Calculated properties

According to DFT-r2SCAN, a Be dopant on a Ga site adjacent to a Si dopant on a Ga site in β-gallium oxide (space group C2/m, #12) (in its lowest form at each charge) (remark: its two charges lie on unlike sites or axes; not checked against measurements) has a transition level above valence band (+1/0) of 0.04 eV, a pressure coefficient of the transition level's height above the valence band (+1/0) of -4 meV/GPa and a pressure coefficient of the transition level's depth below the conduction band (+1/0) of 49 meV/GPa. At the DFT-r2SCAN level, a Hf dopant on an Al site in θ-alumina (on the Al site with 6 O neighbours at a mean 1.93 Å, net spin 1 μB at charge 0 and 0 μB at charge -1) (remark: this method missed its lab check) shows a transition level above valence band (0/-1) of 5.04 eV and a transition level below conduction band (0/-1) of 0.53 eV.